{"compound": "Cd14TiTe16", "space_group": "P-42m", "method": "r2SCAN", "crystallographic density D_x [g cm⁻³]": 5.55, "energy above the convex hull of competing phases [meV per atom]": 33, "cohesive energy per atom [eV atom⁻¹]": 2.37}
{"compound": "monoclinic Y3O4F", "space_group": "C2/m", "method": "r2SCAN", "crystallographic density D_x [g cm⁻³]": 5.37, "energy above the convex hull of competing phases [meV per atom]": 44, "cohesive energy per atom [eV atom⁻¹]": 7.03}
{"compound": "cubic NaMg26Se26I", "space_group": "F-43m", "method": "HSEsol", "crystallographic density D_x [g cm⁻³]": 3.31, "energy above the convex hull of competing phases [meV per atom]": 64}
{"compound": "tetragonal Bi2PdO4", "space_group": "P4/ncc", "method": "r2SCAN", "crystallographic density D_x [g cm⁻³]": 8.77, "energy above the convex hull of competing phases [meV per atom]": -15, "cohesive energy per atom [eV atom⁻¹]": 3.96, "experiment": "density = 8.9 g/cm³ (tetragonal, Bi2CuO4 type, X-ray density, X-ray diffraction)"}